First-principles data

Compound & Symmetry & Case & Functional & E_onset (α = 10 μm⁻¹) [eV] & Reflectance R at λ = 589 nm [%] & Real part of the complex refractive index at 589 nm & k at 589 nm & Real part of the complex refractive index at 193 nm & k at 193 nm \\
\hline
Sr2SeI2 & P-3m1 & - & r²SCAN+rVV10 & 3.965 & 12.96 & 2.125 & 0.000 & 2.359 & 1.431 \\
ZnPb3O4 & Amm2 & - & r2SCAN & 2.144 & 24.23 & 2.861 & 0.444 & 1.836 & 1.484 \\
Mg2Hg5S5Se2 & Cm & - & PBEsol & 1.675 & 27.36 & 3.008 & 0.708 & 2.274 & 1.591 \\
chalcopyrite magnesium germanium phosphide & - & +3% biaxial strain in the (001) plane & r2SCAN & 2.462 & 31.59 & 3.566 & 0.019 & 1.698 & 2.475 \\